Simulation summary

PBEsol run on Ge3C2Si (P63/mmc) finished: ΔHf = 0.84 eV/atom
rev-vdW-DF2 run on SnZnSe₂ (No. 99) finished: ΔHf = -0.25 eV/atom
PBEsol run on TaNbP8 (P4/mmm) finished: ΔHf = -0.32 eV/atom
PET-OMAD-S (machine-learned potential) run on SnGeSeTe (No. 160) (remark: doubtful: it includes the strain energy of another functional's geometry) finished: ΔHf = -0.23 eV/atom
MACE-MPA-0 (machine-learned potential) run on LiNbNCl (No. 187) finished: ΔHf = -0.84 eV/atom
revPBE run on BiPd (Cmc21) (remark: doubtful: it includes the strain energy of another functional's geometry) finished: ΔHf = -0.27 eV/atom
PET-OMat-S (machine-learned potential) run on TaCo₂Ag (No. 225) finished: ΔHf = 0.11 eV/atom
PW91 run on MgCuSn (F-43m) finished: ΔHf = -0.20 eV/atom
PBE run on TiSiC₂ (No. 186) finished: ΔHf = -0.12 eV/atom
PBE+D3(BJ) run on LiMg₂Hg (No. 225) finished: ΔHf = -0.31 eV/atom
PET-OMat-S (machine-learned potential) run on Nb₃Te₅Se (No. 8) finished: ΔHf = -0.44 eV/atom
r²SCAN run on Hg₂TeS (No. 69) (remark: doubtful) finished: ΔHf = 0.13 eV/atom
PET-OMat-S (machine-learned potential) run on Ta₃NbAl₈ (No. 156) finished: ΔHf = -0.22 eV/atom
PBEsol run on MgZn₄Te₅ (No. 160) finished: ΔHf = -0.47 eV/atom
PW91 run on HfZrTi₂N₄ (No. 47) (remark: doubtful: it includes the strain energy of another functional's geometry) finished: ΔHf = -1.94 eV/atom
SCAN run on Li₂NbBiO₆ (No. 146), R3 order with 23% unlike pairs (remark: doubtful: it includes the strain energy of another functional's geometry) finished: ΔHf = -1.86 eV/atom